CaLaPS (R3m), (10-17) surface, ending in half a plane of S over Ca, from the bulk band edges | r2SCAN+rVV10 | electron affinity 3.53 eV
KPO3 (P21/c), N on O's site, site 4e at 0.16 0.04 0.14 | r2SCAN with HSE06 band edges | transition level above valence band (+1/0) 0.42 eV | transition level below conduction band (+1/0) 6.62 eV | transition level above valence band (0/-1) 2.84 eV | transition level below conduction band (0/-1) 4.20 eV
Zn8Se7S (F-43m), (100) surface, ending in half a plane of Zn over Se3S and, on the other side, ending in half a plane of Zn over 4 Se | r2SCAN meta-GGA | mean surface energy 0.61 J/m² | mean tensile surface stress averaged over directions -0.2 N/m
(101̄1) Nb₃Ta₄ surface (No. 166), top layer Nb, then Nb and Ta and, on the other side, top layer Nb, then Ta | r2SCAN meta-GGA | mean surface energy 2.68 J/m² | mean tensile surface stress averaged over directions 1.5 N/m
(101) Pd₂TmSi₂ surface (No. 139), top layer half a layer of Tm, then Pd | r2SCAN meta-GGA | tensile surface stress averaged over directions 0.6 N/m
(101) AlPt₂Ti₂Sb surface (No. 122), top layer half a layer of Pt, then TiSb, from the bulk band edges | HSE06 hybrid DFT | electron affinity 3.27 eV
AgGaTe0.2S1.8 (I-42d), random alloy | HSE06 hybrid DFT | calculated band gap with spin-orbit coupling 1.90 eV
(001) gamma-V₂Cu₂O₇ surface, top layer Cu, then O, from the bulk band edges | HSE06 hybrid DFT | ionization potential 7.78 eV